Calculated properties

Compound; Space group; System; Theory; Remark; Result
cuprostibite (dicopper antimonide); -; -; r²SCAN; -; "plasma frequency ωp 6.5 eV; rms Fermi velocity √⟨v_F²⟩ 0.99 ×10⁶ m/s; electronic density of states N(EF) for both spin directions 0.27 per eV per atom; dimensionless electron–phonon coupling (EPC) strength λ 0.32; electron–phonon transport coupling constant λtr 0.34; phonon energy at 50% of the integrated transport EPC strength λtr 12 meV"
triclinic GaTiF6; P-1; 300 K; r²SCAN+U; -; CV/V 2.73 MJ/(m³ K)
monoclinic AsS2; P21; 300 K; r²SCAN+rVV10; -; "median free path of the heat carriers 26 nm; v_median of heat-carrying phonons 1.9 km/s; median lifetime of the phonons responsible for heat conduction 12 ps"
BiTiSbO6; P312; -; r²SCAN; without LO-TO splitting; highest-frequency Γ mode without LO–TO splitting 666 1/cm
Al4SiC4; P63mc; C 1s core level, reference: graphite, in space group 194; r²SCAN; -; "EB referred to the valence-band maximum (VBM) 281.55 eV; core-level binding energy shift -2.85 eV; initial-state BE shift -2.45 eV; core-hole screening contribution to the binding energy shift -0.40 eV"
orthorhombic C6H8BKN4; Cmc21; -; r²SCAN+rVV10 and r²SCAN; -; "electron polaron coupling constant α 2.97; electron polaron binding energy 98 meV; e⁻ polaron eff. mass 4.0 mₑ; ⟨ħω_LO⟩ 31 meV"
orthorhombic zirconium diarsenide; Pnma; holes; r²SCAN with spin–orbit coupling; The undoped crystal's own electrons and holes change the coefficient by 10 μV/K or more up to 10²⁰ per cm³ at 300 K, up to 10²¹ at 600 K and up to 10²¹ at 900 K, and the second set's often at heavier doping and lower temperature too. Those values, of which some even have their sign reversed, hang on the overlap, and on giving electrons and holes the same relaxation time. r2SCAN can close a real gap. HSE06 gives these bands no gap; "900 K Seebeck coefficient when doped to 1e+18 carriers per cubic centimeter -13 μV K⁻¹; 900 K Seebeck coefficient when doped to 1e+19 carriers per cubic centimeter -12 μV K⁻¹; 900 K Seebeck coefficient when doped to 1e+20 carriers per cubic centimeter -8 μV K⁻¹; 900 K Seebeck coefficient when doped to 1e+21 carriers per cubic centimeter 32 μV K⁻¹"
rhombohedral yttrium(III) oxide; R-3c; 300 K; r²SCAN; -; "median free path of the heat carriers 91 nm; v_median of heat-carrying phonons 3.4 km/s; median lifetime of the phonons responsible for heat conduction 22 ps"
monoclinic Mg2TaN3; C2/m; -; r²SCAN with spin–orbit coupling; -; Seebeck coefficient S (undoped, DOS scattering, 900 K) -760 μV K⁻¹
Ca2Nb2O7; P-1; -; r²SCAN; -; specific heat capacity at constant volume cV (T = 298 K) 0.557 kJ/(kg K)
monoclinic Tl2VBr2Cl4; C2/m; -; r²SCAN+U+rVV10; -; "frequency of the highest phonon mode 371 1/cm; highest LO phonon frequency at Γ 371 1/cm; mean phonon frequency 130 1/cm; Debye characteristic temperature from the first moment of the phonon spectrum 249 K; largest phonon band gap 23 1/cm; zero-point energy 24.2 meV atom⁻¹"
triclinic Na3CoO3; P-1; -; HSE06; -; "high-frequency dielectric constant 3.00; optical index n 1.73; birefringence 0.199; sub-gap reflectivity R 0.072; optical polarizability 9.08 Å³ per formula unit"